Computed values

HSE06 on r²SCAN geometries run on amorphous indium-zinc oxide (2:1 In:Zn), O atom (bonded to 2 In and 1 Zn; 3.30 Å from the defect) at an O vacancy (charge 0; the missing O was bonded to 3 In and 1 Zn; nearest metals In at 1.6 Å, In at 2.1 Å, In at 2.4 Å, Zn at 2.7 Å and In at 3.7 Å) (remark: such values missed their lab check; a learned potential made the glass; it may ionize in a larger cell) finished: ¹⁷O quadrupolar coupling constant C_Q = 5.37 MHz
HSE06 on r²SCAN geometries run on amorphous gallium-zinc oxide (1:2 Ga:Zn), O atom (bonded to 1 Ga and 3 Zn at 1.90 to 2.12 Å), defect-free, quenched sample 6 (remark: such values missed their lab check; a learned potential made the glass; the sign means little, as η is near 1) finished: ¹⁷O quadrupolar coupling constant C_Q = -2.86 MHz
r2SCAN run on amorphous oxide with a metal composition of In:Ga:Zn = 2:3:1, O atom (bonded to 2 Ga and 1 Zn at 1.84 to 2.14 Å), defect-free, quenched sample 4 (remark: such values missed their lab check; a learned potential made the glass) finished: ¹⁷O quadrupolar coupling constant C_Q = 3.77 MHz, EFG asymmetry parameter η = 0.66
LAK on r²SCAN geometries run on amorphous indium-gallium oxide (2:1 In:Ga), O atom (bonded to 2 In and 1 Ga; 2.95 Å from the defect) at interstitial H (charge +1; as a hydroxyl; nearest metals In at 2.6 Å, Ga at 2.6 Å, In at 2.7 Å, In at 2.8 Å and In at 3.5 Å) (remark: such values missed their lab check; a learned potential made the glass) finished: ¹⁷O quadrupolar coupling constant C_Q = 4.36 MHz
HSE06 on r²SCAN geometries run on amorphous oxide with a metal composition of In:Ga:Zn = 10:1:1, O atom (bonded to 2 In and 1 Ga; 3.84 Å from the defect) at an O vacancy holding one H (charge -1; as H on metal; the missing O was bonded to 4 In; nearest metals In at 2.0 Å, In at 2.4 Å, Zn at 2.6 Å, In at 2.8 Å and In at 2.8 Å) (remark: such values missed their lab check; a learned potential made the glass; it may ionize in a larger cell; metals trap two of the electrons, and in HSE06 such forms are almost never as stable as charge +1; includes a lasting rearrangement of the glass) finished: ¹⁷O quadrupolar coupling constant C_Q = 5.43 MHz
HSE06 on r²SCAN geometries run on amorphous gallium-zinc oxide (1:1 Ga:Zn), O atom (bonded to 1 Ga and 3 Zn at 1.85 to 2.29 Å), defect-free, quenched sample 5 (remark: such values missed their lab check; a learned potential made the glass) finished: ¹⁷O quadrupolar coupling constant C_Q = -3.52 MHz
HSE06 on r²SCAN geometries run on Ga₂O₃ in the amorphous phase, O atom (bonded to 3 Ga; to 2 Ga without the defect; 2.92 Å from the defect) at an O vacancy (charge +2; the missing O was bonded to 3 Ga; nearest metals Ga at 1.8 Å, Ga at 2.5 Å, Ga at 2.5 Å, Ga at 2.5 Å and Ga at 3.1 Å) (remark: such values missed their lab check; a learned potential made the glass; includes a lasting rearrangement of the glass) finished: ¹⁷O quadrupolar coupling constant C_Q = 5.69 MHz
r2SCAN run on amorphous indium-zinc oxide (1:1 In:Zn), O atom (bonded to 2 In and 2 Zn; 3.91 Å from the defect) at an O vacancy holding one H (charge +1; as H on metal; the missing O was bonded to 1 In and 2 Zn; nearest metals Zn at 1.7 Å, Zn at 1.9 Å, In at 2.2 Å, Zn at 3.3 Å and Zn at 3.5 Å) (remark: such values missed their lab check; a learned potential made the glass) finished: ¹⁷O quadrupolar coupling constant C_Q = -2.63 MHz, EFG asymmetry parameter η = 0.69
r2SCAN run on amorphous indium-gallium oxide (1:5 In:Ga), O atom (bonded to 1 In and 2 Ga; 3.86 Å from the defect) at an O vacancy holding two H (charge 0; as two H on metals; the missing O was bonded to 1 In and 2 Ga; nearest metals Ga at 2.0 Å, In at 2.0 Å, Ga at 2.4 Å, Ga at 3.0 Å and Ga at 3.2 Å) (remark: such values missed their lab check; a learned potential made the glass) finished: ¹⁷O quadrupolar coupling constant C_Q = 5.55 MHz, EFG asymmetry parameter η = 0.23
LAK on r²SCAN geometries run on amorphous indium-zinc oxide (1:2 In:Zn), O atom (bonded to 1 In and 3 Zn; to 1 In and 2 Zn without the defect; 3.52 Å from the defect) at an O vacancy (charge +2; the missing O was bonded to 2 In and 2 Zn; nearest metals In at 2.4 Å, In at 2.4 Å, Zn at 2.5 Å, Zn at 2.5 Å and Zn at 2.8 Å) (remark: such values missed their lab check; a learned potential made the glass; includes a lasting rearrangement of the glass) finished: ¹⁷O quadrupolar coupling constant C_Q = 3.71 MHz
LAK on r²SCAN geometries run on amorphous Ga-Zn oxide (Ga:Zn = 1:5), O atom (bonded to 3 Zn; 3.59 Å from the defect) at interstitial H (charge -1; as a hydroxyl; nearest metals Zn at 2.5 Å, Zn at 2.5 Å, Zn at 3.3 Å, Zn at 3.4 Å and Zn at 3.6 Å) (remark: such values missed their lab check; a learned potential made the glass; it may ionize in a larger cell; metals trap two of the electrons, and in HSE06 such forms are almost never as stable as charge +1) finished: ¹⁷O quadrupolar coupling constant C_Q = 4.29 MHz
r2SCAN run on amorphous oxide with a metal composition of In:Ga:Zn = 5:1:6, O atom (neighbours Zn at 2.00 Å (which has 4 O), In at 2.09 Å (4 O), Zn at 2.11 Å (4 O), In at 2.30 Å (6 O); 2.69 Å from the defect) at an O vacancy (charge +2; the missing O was bonded to 2 In and 2 Zn; nearest metals Zn at 2.1 Å, In at 2.2 Å, In at 2.3 Å, Zn at 2.4 Å and Zn at 3.2 Å) (remark: such values missed their lab check; a learned potential made the glass; the sign means little, as η is near 1) finished: ¹⁷O quadrupolar coupling constant C_Q = 3.03 MHz, EFG asymmetry parameter η = 0.89
r2SCAN run on amorphous indium-zinc oxide (5:1 In:Zn), O atom (bonded to 3 In at 2.06 to 2.13 Å), defect-free, quenched sample 7 (remark: such values missed their lab check; a learned potential made the glass) finished: ¹⁷O quadrupolar coupling constant C_Q = 4.88 MHz, EFG asymmetry parameter η = 0.62
r2SCAN run on amorphous gallium-zinc oxide (5:1 Ga:Zn), O atom (bonded to 3 Ga and 1 Zn; to 2 Ga and 1 Zn without the defect; 3.60 Å from the defect) at interstitial H (charge -1; as a hydroxyl; nearest metals Ga at 2.2 Å, Zn at 2.5 Å, Ga at 2.5 Å, Ga at 2.7 Å and Ga at 3.1 Å) (remark: such values missed their lab check; a learned potential made the glass; metals trap two of the electrons; includes a lasting rearrangement of the glass; the sign means little, as η is near 1) finished: ¹⁷O quadrupolar coupling constant C_Q = 1.83 MHz, EFG asymmetry parameter η = 0.94
HSE06 on r²SCAN geometries run on In₂O₃ in the amorphous phase, O atom (bonded to 3 In at 1.99 to 2.13 Å), defect-free, quenched sample 5 (remark: such values missed their lab check; a learned potential made the glass) finished: ¹⁷O quadrupolar coupling constant C_Q = 3.90 MHz
LAK on r²SCAN geometries run on amorphous oxide with a metal composition of In:Ga:Zn = 1:1:2, O atom (bonded to 1 In and 3 Zn; 3.49 Å from the defect) at interstitial H (charge +1; as a hydroxyl; nearest metals Zn at 2.4 Å, Zn at 2.6 Å, Ga at 2.6 Å, In at 2.8 Å and Ga at 2.8 Å) (remark: such values missed their lab check; a learned potential made the glass) finished: ¹⁷O quadrupolar coupling constant C_Q = 2.16 MHz
HSE06 on r²SCAN geometries run on amorphous indium-gallium oxide (1:2 In:Ga), O atom (bonded to 2 In and 1 Ga at 1.77 to 2.11 Å), defect-free, quenched sample 7 (remark: such values missed their lab check; a learned potential made the glass; the sign means little, as η is near 1) finished: ¹⁷O quadrupolar coupling constant C_Q = 4.45 MHz
r2SCAN run on amorphous indium-gallium oxide (3:1 In:Ga), O atom (bonded to 3 In and 1 Ga; 3.28 Å from the defect) at an O vacancy (charge +2; the missing O was bonded to 3 In and 1 Ga; nearest metals In at 2.1 Å, In at 2.2 Å, In at 2.6 Å, Ga at 2.6 Å and In at 3.6 Å) (remark: such values missed their lab check; a learned potential made the glass) finished: ¹⁷O quadrupolar coupling constant C_Q = 2.28 MHz, EFG asymmetry parameter η = 0.64
LAK on r²SCAN geometries run on amorphous oxide with a metal composition of In:Ga:Zn = 1:3:6, O atom (bonded to 2 Ga and 1 Zn; 3.48 Å from the defect) at interstitial H (charge -1; as a hydroxyl; nearest metals Zn at 2.3 Å, Zn at 2.4 Å, Ga at 2.6 Å, Zn at 2.6 Å and In at 3.0 Å) (remark: such values missed their lab check; a learned potential made the glass; metals trap two of the electrons, and in HSE06 such forms are almost never as stable as charge +1; includes a lasting rearrangement of the glass; the sign means little, as η is near 1) finished: ¹⁷O quadrupolar coupling constant C_Q = -3.89 MHz
r2SCAN run on amorphous oxide with a metal composition of In:Ga:Zn = 2:1:3, O atom (bonded to 1 In, 1 Ga and 2 Zn; to 1 In, 1 Ga and 3 Zn without the defect; 3.08 Å from the defect) at interstitial H (charge -1; as a hydroxyl; nearest metals Zn at 2.5 Å, In at 2.7 Å, Zn at 2.7 Å, Zn at 2.8 Å and In at 3.1 Å) (remark: such values missed their lab check; a learned potential made the glass; metals trap two of the electrons, and in HSE06 such forms are almost never as stable as charge +1; includes a lasting rearrangement of the glass) finished: ¹⁷O quadrupolar coupling constant C_Q = 2.37 MHz, EFG asymmetry parameter η = 0.45
r2SCAN run on amorphous oxide with a metal composition of In:Ga:Zn = 3:2:1, O atom (bonded to 2 In and 2 Ga at 1.87 to 2.43 Å), defect-free, quenched sample 3 (remark: such values missed their lab check; a learned potential made the glass) finished: ¹⁷O quadrupolar coupling constant C_Q = 2.66 MHz, EFG asymmetry parameter η = 0.62
r2SCAN run on InGaZnO₄ in the amorphous phase, O atom (bonded to 2 In and 2 Zn; to 2 In and 1 Zn without the defect; 2.60 Å from the defect) at an O vacancy holding two H (charge 0; as one H on metal and a hydroxyl; the missing O was bonded to 3 In; nearest metals In at 2.0 Å, In at 2.2 Å, In at 2.3 Å, Zn at 3.0 Å and In at 3.2 Å) (remark: such values missed their lab check; a learned potential made the glass; includes a lasting rearrangement of the glass) finished: ¹⁷O quadrupolar coupling constant C_Q = 2.76 MHz, EFG asymmetry parameter η = 0.57
HSE06 on r²SCAN geometries run on amorphous oxide with a metal composition of In:Ga:Zn = 1:4:1, O atom (bonded to 3 Ga; 3.75 Å from the defect) at an O vacancy (charge +2; the missing O was bonded to 3 Ga; nearest metals Ga at 2.4 Å, Ga at 2.7 Å, Ga at 2.9 Å, Ga at 3.3 Å and Ga at 3.5 Å) (remark: such values missed their lab check; a learned potential made the glass) finished: ¹⁷O quadrupolar coupling constant C_Q = 6.28 MHz
r2SCAN run on amorphous oxide with a metal composition of In:Ga:Zn = 1:1:4, O atom (bonded to 1 In, 1 Ga and 2 Zn; 3.49 Å from the defect) at interstitial H (charge +1; as a hydroxyl; nearest metals Zn at 2.4 Å, Zn at 2.4 Å, Zn at 2.4 Å, Zn at 2.6 Å and In at 2.7 Å) (remark: such values missed their lab check; a learned potential made the glass; includes a lasting rearrangement of the glass) finished: ¹⁷O quadrupolar coupling constant C_Q = 1.19 MHz, EFG asymmetry parameter η = 0.78
r2SCAN run on amorphous In-Ga-Zn oxide (In:Ga:Zn = 3:1:1), O atom (of a hydroxyl; neighbours In at 2.17 Å (which has 6 O), In at 2.23 Å (5 O); H at 0.986 Å; 0.99 Å from the defect) at interstitial H (charge -1; as a hydroxyl; nearest metals In at 2.7 Å, In at 2.7 Å, In at 2.7 Å, In at 2.8 Å and Ga at 3.1 Å) (remark: such values missed their lab check; a learned potential made the glass; metals trap two of the electrons, and in HSE06 such forms are almost never as stable as charge +1; includes a lasting rearrangement of the glass) finished: ¹⁷O quadrupolar coupling constant C_Q = -5.29 MHz, EFG asymmetry parameter η = 0.86
r2SCAN run on amorphous Ga-Zn oxide (Ga:Zn = 2:1), O atom (bonded to 3 Ga; 3.09 Å from the defect) at interstitial H (charge +1; as a hydroxyl; nearest metals Ga at 2.4 Å, Zn at 2.5 Å, Ga at 2.6 Å, Ga at 3.0 Å and Ga at 3.1 Å) (remark: such values missed their lab check; a learned potential made the glass) finished: ¹⁷O quadrupolar coupling constant C_Q = 4.07 MHz, EFG asymmetry parameter η = 0.44
HSE06 on r²SCAN geometries run on amorphous indium-zinc oxide (1:3 In:Zn), O atom (bonded to 3 In and 1 Zn at 1.95 to 2.31 Å), defect-free, quenched sample 7 (remark: such values missed their lab check; a learned potential made the glass) finished: ¹⁷O quadrupolar coupling constant C_Q = 2.55 MHz
HSE06 on r²SCAN geometries run on amorphous oxide with a metal composition of In:Ga:Zn = 2:1:2, O atom (bonded to 2 Ga and 2 Zn; 3.22 Å from the defect) at an O vacancy holding one H (charge +1; as H on metal; the missing O was bonded to 2 In and 1 Zn; nearest metals In at 2.1 Å, Zn at 2.5 Å, Zn at 2.6 Å, In at 2.7 Å and Zn at 3.2 Å) (remark: such values missed their lab check; a learned potential made the glass) finished: ¹⁷O quadrupolar coupling constant C_Q = 1.73 MHz
LAK on r²SCAN geometries run on amorphous indium-gallium oxide (1:1 In:Ga), O atom (bonded to 3 In and 1 Ga; 2.99 Å from the defect) at interstitial H (charge +1; as a hydroxyl; nearest metals Ga at 2.5 Å, In at 2.6 Å, In at 2.9 Å, Ga at 3.1 Å and Ga at 3.2 Å) (remark: such values missed their lab check; a learned potential made the glass) finished: ¹⁷O quadrupolar coupling constant C_Q = -2.29 MHz
r2SCAN run on amorphous oxide with a metal composition of In:Ga:Zn = 5:1:3, O atom (bonded to 2 In and 2 Zn at 1.97 to 2.19 Å), defect-free, quenched sample 5 (remark: such values missed their lab check; a learned potential made the glass) finished: ¹⁷O quadrupolar coupling constant C_Q = 2.82 MHz, EFG asymmetry parameter η = 0.25